optB88-vdW predicts that La2OS2 [No. 129] has a volume of 24.1 Å³/atom.